Task: estimate the harmonic transition-state theory on optB88-vdW//rev-vdW-DF2 result for cleavage of hydrogen from surface-bound CH3N(CH3)CH2CH2NCH3, with CH3N(CH3)CH2CHNCH3 and H both staying adsorbed, on CoSi2(111) terminated by silicon (remark: the same calculation in rev-vdW-DF2 missed its lab check on barriers).
Answer: log10 of the rate constant of the forward reaction in s⁻¹ at 200 °C 3.7, log10 of the rate constant of the forward reaction in s⁻¹ at 300 °C 5.5, log10 of the rate constant of the forward reaction in s⁻¹ at 400 °C 6.7 and log10 of the site-normalized backward rate constant in s⁻¹ at unit coverages, 300 °C 6.0

Task: estimate the harmonic transition-state theory on r2SCAN+rVV10//rev-vdW-DF2 result for the reaction SiClF3* → SiClF2* + F* on Si-terminated TaSi2(10-12) (remark: the same calculation in rev-vdW-DF2 missed its lab check on barriers; the saddle is mainly another motion than the bond's breaking).
Answer: log10 of the rate constant of the forward reaction in s⁻¹ at 200 °C 5.0, log10 of the rate constant of the forward reaction in s⁻¹ at 300 °C 6.2, log10 of the rate constant of the forward reaction in s⁻¹ at 400 °C 7.0, log10 of the site-normalized backward rate constant in s⁻¹ at unit coverages, 300 °C 4.3 and log10 of the reaction probability per gas-surface collision at 300 °C -7.1

Task: estimate the harmonic transition-state theory on RPBE//rev-vdW-DF2 result for the reaction Ir(EtCp)(cod)* → Ir(cod)* + (EtCp)* on Si-terminated IrSi(011) (axes b < a < c) (cod: 1,5-cyclooctadiene) (remark: the barrier may be far too high, as the path may not begin at the reactant's lowest pose; DFT didn't follow the whole path; the reactant is unbound in this method, so this means little).
Answer: log10 of the rate constant of the forward reaction in s⁻¹ at 200 °C -2.4, log10 of the rate constant of the forward reaction in s⁻¹ at 300 °C 0.2 and log10 of the rate constant of the forward reaction in s⁻¹ at 400 °C 2.0

Task: estimate the harmonic transition-state theory on optB88-vdW//rev-vdW-DF2 result for H loss from cyclic CH2CH2CH2CH2CH* to cyclic CH2CH2CH2CHCH* and adsorbed H on Al-terminated RuAl(100) (remark: the same calculation in rev-vdW-DF2 missed its lab check on barriers).
Answer: log10 of the rate constant of the forward reaction in s⁻¹ at 200 °C 3.0, log10 of the rate constant of the forward reaction in s⁻¹ at 300 °C 4.8, log10 of the rate constant of the forward reaction in s⁻¹ at 400 °C 6.1 and log10 of the site-normalized backward rate constant in s⁻¹ at unit coverages, 300 °C 6.2

Task: estimate the harmonic transition-state theory on r2SCAN+rVV10//rev-vdW-DF2 result for CH2CHO* + O* → CH2CO* + OH* on Ru(0001) (remark: the same calculation in rev-vdW-DF2 missed its lab check on barriers).
Answer: log₁₀(k_1/s⁻¹), forward step, per site with θ = 1 for each adsorbed reactant, T = 200 °C -1.1, log₁₀(k_1/s⁻¹), forward step, per site with θ = 1 for each adsorbed reactant, T = 300 °C 1.4, log₁₀(k_1/s⁻¹), forward step, per site with θ = 1 for each adsorbed reactant, T = 400 °C 3.2 and log10 of the site-normalized backward rate constant in s⁻¹ at unit coverages, 300 °C 4.9

Task: estimate the harmonic transition-state theory on rev-vdW-DF2 result for the surface reaction SiCl2F2* → SiClF2* + Cl* on the Ni-terminated δ-Ni2Si(100) surface (axes b < a < c) (remark: this method missed its lab check on barriers).
Answer: log10 of the rate constant of the forward reaction in s⁻¹ at 200 °C 9.7, log10 of the rate constant of the forward reaction in s⁻¹ at 300 °C 10.2, log10 of the rate constant of the forward reaction in s⁻¹ at 400 °C 10.5, log10 of the site-normalized backward rate constant in s⁻¹ at unit coverages, 300 °C 0.1 and log10 of the reaction probability per gas-surface collision at 300 °C -0.5

Q: What does harmonic transition-state theory on rev-vdW-DF2 give for the reaction CH3NHCH2* → CH3NHCH* + H* on Ir(111) (remark: this method missed its lab check on barriers)?
A: The log10 of the rate constant of the forward reaction in s⁻¹ at 200 °C is 9.3, the log10 of the rate constant of the forward reaction in s⁻¹ at 300 °C is 9.9, the log10 of the rate constant of the forward reaction in s⁻¹ at 400 °C is 10.4 and the log10 of the site-normalized backward rate constant in s⁻¹ at unit coverages, 300 °C is 7.2.

Q: What does harmonic transition-state theory on RPBE//rev-vdW-DF2 give for Al(CH2CHCH2)Cl2* dissociation to Al(CH2CHCH2)Cl* + Cl* on the CoAl(110) surface exposing both Al and Co?
A: The log10 of the rate constant of the forward reaction in s⁻¹ at 200 °C is 10.4, the log10 of the rate constant of the forward reaction in s⁻¹ at 300 °C is 10.7, the log10 of the rate constant of the forward reaction in s⁻¹ at 400 °C is 11.0, the log10 of the site-normalized backward rate constant in s⁻¹ at unit coverages, 300 °C is 10.3 and the log10 of the reaction probability per gas-surface collision at 300 °C is 0.0.